Computed values

N_O defect near the interface between amorphous Al2O3 and the amorphous InGaZn4O7 beneath it, mixed Al/Zn coordination (2 Al, 2 Zn), 0.0 Å inside a-Al2O3 from interface 1 / r2SCAN meta-GGA (remark: one site in one model; a metastable level in HSE06; the glass itself may hold the carrier; not converged with the cell's size; the same calculation in HSE06 missed its lab check) / transition level above valence band of amorphous InGaZn4O7 (+1/0) 0.75 eV